a free-standing (0001) film of 6 cation layers cut from wurtzite (P63mc) GaN, 2×2 cell, with 1 × (NH2⁻ added on the positive face and H⁺ added on the negative face) per 35 Å² cell by LDA on r2SCAN+rVV10 geometries (remark: not checked against measurements; unsure, as the film's gap is nearly or fully closed in r2SCAN+rVV10; without spin, though a triplet is lower in r2SCAN+rVV10; includes the effect of the field from its faces' net charge; it may have no barrier to the lower form; only metastable) → slab energy in excess of the bulk crystal and free NH₃ at 0 K, divided by the total area of both surfaces 2.106 J/m^2, 0 K formation energy E_form relative to wurtzite bulk (P63mc) and NH₃(g) 384.8 meV per cation, E_ads per charge pair put on the faces of the bare film by taking up NH₃ (negative if favourable) -4.898 eV